DFT results

ScInI₆ (scandium indium iodide) in R3 by DFT-r2SCAN -> net moment 0.00 μB/atom
CuUO₂Cl₄ in P1̄ by DFT-r2SCAN (remark: the magnetic order is undecided) -> net moment 0.12 μB/atom